α-cristobalite SiO2(101) with 4.9 single silanols per nm², reaction O-[C3H9Si]* + Ru(EtCp)2 → O-Ru(EtCp)* + [C3H9Si]EtCp (Ru(EtCp)2 = bis(ethylcyclopentadienyl)ruthenium) at a full inhibitor layer of (dimethylamino)trimethylsilane (bound by SiMe3(NMe2) + H* → SiC3H9* + C2H7N; 2.5 per nm²), less one molecule per cell,, 1.63 nm² cell, gas at 10 Pa
functional: transition-state theory on ωB97M-V//r2SCAN+rVV10
remark: not checked against measurements; a higher saddle may lie on the way; from a constrained structure, not a true saddle; with estimated vibrations
lg(k/s⁻¹) for the reaction starting from the adsorbed state, 250 °C: -26.5

amorphous Si3N4 with 4.3 NH2 and 4.3 NH per nm², reaction [C2H3O2]* + HfI4 → I* + [C2H3O2]HfI3 at a full inhibitor layer of acetic acid (bound by AcOH + NH2* → C2H3O2* + NH3; 4.3 per nm²), less one molecule per cell,, 1.16 nm² cell, gas at 10 Pa
functional: transition-state theory on optB88-vdW//r2SCAN+rVV10
remark: not checked against measurements; its edge-sharing tetrahedra may be unusually reactive; one patch of a glass that a learned potential made; the slab has a lower form; with estimated vibrations
lg(k/s⁻¹) for the reaction starting from the adsorbed state, 250 °C: -10.3

bare Ru(0001) surface, reaction HfCp(OMe)3 → Hf(C5H5)(OMe)2* + OMe* (HfCp(OMe)3 = (cyclopentadienyl)trimethoxohafnium) at a full inhibitor layer of butanethiol (bound by BuSH → C4H9S* + ½ H2; 5.7 per nm²), less one molecule per cell,, 10 Pa gas pressure, 1.57 nm² cell
functional: transition-state theory on rev-vdW-DF2//r2SCAN+rVV10
remark: not checked against measurements; from a constrained structure, not a true saddle; with estimated vibrations
lg(k/s⁻¹) for the reaction starting from the adsorbed state, 250 °C: -25.9

amorphous Al2O3 with 7.2 OH per nm², reaction O-H* + HfCl4 → O-HfCl3* + HCl at a full inhibitor layer of butylphosphonic acid (bound by BuPO3H2 + OH* → PC4H10O3* + H2O; 5.4 per nm²), less one molecule per cell,, 1.11 nm² cell, gas at 10 Pa
functional: transition-state theory on HSE06-D3(BJ)//r2SCAN+rVV10
remark: not checked against measurements; from a constrained structure, not a true saddle; one patch of a glass that a learned potential made; the products lie above the transition state; the reference layer relaxed to a lower form; the slab has a lower form; the top may be a constrained point on the way into the layer; with estimated vibrations
lg(k/s⁻¹) for the reaction starting from the adsorbed state, 250 °C: 7.2